Computed values

| Compound | Case | Method | Remark | Harmonic frequency calculated in the 64-atom host supercell with one k-point [cm-1] |
|---|---|---|---|---|
| zinc-blende SiGe | H_i–v_Si complex, an ordered alloy, charge -1, C3v symmetry, local vibrational mode: the highest of 2, mainly a stretch of Ge-H | PBEsol at r²SCAN's lattice | the ground state's spin is unsure; another spin is lower in r2SCAN | 1803 |